{"compound": "SnSi3", "space_group": "P3m1", "system": "at 1 GPa", "method": "HSE06 hybrid DFT", "calculated lowest direct band-gap energy E_dir [eV]": 0.717}